Calculated properties

formula; case; theory; remark; mean size of the quadrupole coupling C_Q of ¹⁷O (over all) [MHz]; mean size of the quadrupole coupling C_Q of ¹⁷O (over the 102 bonded to 3 metals) [MHz]; mean size of the quadrupole coupling C_Q of ¹⁷O (over the 5 bonded to 4 metals) [MHz]
amorphous-phase Ga2O3; 108 O atoms, defect-free, melt-quenched sample 8; HSE06 on r²SCAN geometries; "such values missed their lab check; a learned potential made the glass"; 5.33; 5.43; 3.08